{"compound": "clean (001)-oriented C54 TiSi2 surface", "system": "F atom (bonded to C, and to Ti of the surface) of intact adsorbed CHF3, coverage 0.64 × 10¹⁴ cm⁻²", "method": "RPBE ΔSCF on r2SCAN+rVV10 geometries", "remark": "not checked against measurements; the thin slab distorts; the surface is metastable, as it has a lower form", "F 1s BE shift (after adding the work function of the surface without adsorbates, reference: F attached to C in CHF3 vapor) [eV]": -2.12}
{"compound": "bare AlN(10-10)", "system": "F atom (bonded to Al of the surface; one of 2 alike) of reacted WF6 (split into F4W (on Al and N) and 2 × F (on Al)), coverage 1.08 per nm²", "method": "HSE06 ΔSCF on r2SCAN+rVV10 geometries", "remark": "not checked against measurements; other products may be lower", "F 1s CLS vs. W-bonded F in gas-phase WF6 [eV]": -4.91}
{"compound": "clean (110) surface of molybdenum", "system": "F atom (bonded to Si) of intact adsorbed SiF4, coverage 0.89 × 10¹⁴ cm⁻²", "method": "PBEsol ΔSCF on r2SCAN+rVV10 geometries", "remark": "not checked against measurements; at best metastable, as a reacted form is lower", "F 1s BE shift (after adding the work function of the surface without adsorbates, reference: F attached to Si in SiF4 vapor) [eV]": -3.92}
{"compound": "clean (0001) face of Al2O3 in the alpha phase", "system": "F atom (bonded to S, and to Al of the surface) of intact adsorbed SF6, coverage 0.73 × 10¹⁴ cm⁻²", "method": "r2SCAN ΔSCF on r2SCAN+rVV10 geometries", "remark": "not checked against measurements; less sure, as electrons probably drifted into a level that the hole pulls down", "F 1s CLS vs. S-bonded F in gas-phase SF6 [eV]": -0.36, "F 1s final-state shift (screening part only) vs. S-bonded F in SF6(g) [eV]": -1.53}
{"compound": "a-InGaZnO4 (6.9 OH/nm²)", "system": "F atom (bonded to In of the surface; F-surface In 2.15 Å) of reacted ClF3 (split into ClF2O (with O from the slab, on In) and F (on In)), coverage 0.86 × 10¹⁴ cm⁻²", "method": "PBEsol ΔSCF on r2SCAN+rVV10 geometries", "remark": "not checked against measurements; one small patch, and a learned potential made the glass; the surface is metastable, as it has a lower form; other products may be lower", "shift in fluorine 1s binding energy from the average for nonequivalent fluorine atoms bonded to chlorine in ClF3 vapor [eV]": -4.90}
{"compound": "silylated SiO2 (α-cristobalite, (101) face) with 2.4 –OSi(CH₃)₃ and 2.4 residual OH per nm²", "system": "F atom (in C5H2F6O2; bonded to C; one of 6 alike) of reacted hexafluoroacetylacetone (enol) (turned into C6H5F6O2 (with CH3 from the slab, on Si)), coverage 0.61 × 10¹⁴ cm⁻²", "method": "HSE06 ΔSCF on r2SCAN+rVV10 geometries", "remark": "not checked against measurements; one of several forms of this termination; other products may be lower", "ΔBE(F 1s) relative to F in gas-phase hfacH with F–C bond length 1.34 Å [eV]": -1.45}
{"compound": "hydroxylated anatase TiO2(001) surface (4.7 terminal OH/nm²)", "system": "F atom (in F5Mo; bonded to Mo; one of 3 alike) of reacted MoF6 (split into F5MoO (with O from the slab, on Ti) and F (on Ti)), coverage 0.78 × 10¹⁴ cm⁻²", "method": "HSE06 ΔSCF on r2SCAN+rVV10 geometries", "remark": "not checked against measurements; the real surface's full reconstruction is left out; other products may be lower; less sure, as electrons probably drifted into a level that the hole pulls down", "F 1s CLS vs. Mo-bonded F in gas-phase MoF6 [eV]": -1.64}
{"compound": "Si(110):H with a single H on every topmost Si atom", "system": "F atom (in CHF2; bonded to C; one of 2 alike) of reacted CF2 (turned into CHF2 (with H from the slab, on Si)), coverage 0.80 × 10¹⁴ cm⁻²", "method": "r2SCAN ΔSCF on r2SCAN+rVV10 geometries", "remark": "not checked against measurements; other products may be lower", "F 1s CLS vs. C-bonded F in gas-phase CF2 [eV]": -4.34, "initial-state contribution to the F 1s core-level shift relative to F bonded to C in gas-phase CF2 [eV]": -2.03, "F 1s final-state shift (screening part only) vs. C-bonded F in CF2(g) [eV]": -2.31}
{"compound": "a-HfO2 (6.7 OH/nm²)", "system": "F atom (bonded to Xe; accepting an H bond from O) of intact adsorbed XeF2, coverage 0.84 × 10¹⁴ cm⁻²", "method": "r2SCAN ΔSCF on r2SCAN+rVV10 geometries", "remark": "not checked against measurements; one small patch, and a learned potential made the glass; at best metastable, as a reacted form is lower; less sure, as electrons probably drifted into a level that the hole pulls down", "F 1s CLS vs. Xe-bonded F in gas-phase XeF2 [eV]": -1.31, "F 1s final-state shift (screening part only) vs. Xe-bonded F in XeF2(g) [eV]": -1.99}
{"compound": "Ir(111) slab with a p(2×2) array of O adatoms in threefold fcc positions (¼ monolayer)", "system": "F atom (bonded to Ir of the surface) of reacted hexafluorobutadiene (split into F (on Ir) and C4F5 (on Ir and O)), coverage 0.98 × 10¹⁴ cm⁻²", "method": "r2SCAN ΔSCF on r2SCAN+rVV10 geometries", "remark": "not checked against measurements; other products may be lower", "F 1s binding energy shift relative to F bonded to C in gas-phase C4F6 (1.31 Å from its heavy neighbor), with the adsorbate-free surface's work function added [eV]": -7.00, "initial-state part of the F 1s shift (relative to F bonded to C in gaseous C4F6, 1.31 Å from its heavy neighbour, after adding the adsorbate-free surface's work function) [eV]": -2.97, "final-state (screening) part of the F 1s shift (relative to F bonded to C in gaseous C4F6, 1.31 Å from its heavy neighbour, after adding the adsorbate-free surface's work function) [eV]": -4.03}
{"compound": "adsorbate-free (111) surface of CoSi2 with Si/Co/Si as its top three atomic layers", "system": "F atom (bonded to Si of the surface) of adsorbed atomic F, coverage 0.91 × 10¹⁴ cm⁻²", "method": "PBEsol ΔSCF on r2SCAN+rVV10 geometries", "remark": "not checked against measurements", "F 1s BE shift (after adding the work function of the surface without adsorbates, reference: F attached to H in HF vapor) [eV]": -4.47}
{"compound": "bare NiAl(110)", "system": "F atom (bonded to Mo, and to Al of the surface; F-Mo 2.08 Å, F-surface Al 1.82 Å; one of 2 alike) of intact adsorbed MoF6, coverage 1.08 per nm²", "method": "PBEsol ΔSCF on r2SCAN+rVV10 geometries", "remark": "not checked against measurements; partly dissociated, with a bond stretched by over 18%", "F 1s BE shift (after adding the work function of the surface without adsorbates, reference: F attached to Mo in MoF6 vapor) [eV]": -3.30}
{"compound": "O-precovered Ru(0001) (0.25 ML, hcp sites, 2×2)", "system": "F atom (bonded to N; one of 3 alike) of intact adsorbed NF3, coverage 0.99 × 10¹⁴ cm⁻²", "method": "r2SCAN ΔSCF on r2SCAN+rVV10 geometries", "remark": "not checked against measurements; at best metastable, as a reacted form is lower", "F 1s BE shift (after adding the work function of the surface without adsorbates, reference: F attached to N in NF3 vapor) [eV]": -3.37, "initial-state contribution to the F 1s core-level shift relative to F bonded to N in gas-phase NF3, with the work function of the adsorbate-free surface added [eV]": 0.80, "screening term in ΔEB(F 1s) relative to N-bound F in NF3(g), with the adsorbate-free work function φ added to the Fermi-referenced EB [eV]": -4.17}
{"compound": "pristine RuAl (110) facet", "system": "F atom (bonded to Si; one of 2 alike) of intact adsorbed SiF2, coverage 1.00 × 10¹⁴ cm⁻²", "method": "r2SCAN ΔSCF on r2SCAN+rVV10 geometries", "remark": "not checked against measurements", "F 1s BE shift (after adding the work function of the surface without adsorbates, reference: F attached to Si in SiF2 vapor) [eV]": -3.54, "initial-state contribution to the F 1s core-level shift relative to F bonded to Si in gas-phase SiF2, with the work function of the adsorbate-free surface added [eV]": -0.79, "screening term in ΔEB(F 1s) relative to Si-bound F in SiF2(g), with the adsorbate-free work function φ added to the Fermi-referenced EB [eV]": -2.75}
{"compound": "clean (110) surface of tungsten", "system": "F atom (in F3Si; bonded to Si) of reacted SiF4 (split into F3Si (on W) and F (on W)), coverage 0.88 × 10¹⁴ cm⁻²", "method": "RPBE ΔSCF on r2SCAN+rVV10 geometries", "remark": "not checked against measurements; other products may be lower", "F 1s BE shift (after adding the work function of the surface without adsorbates, reference: F attached to Si in SiF4 vapor) [eV]": -3.86}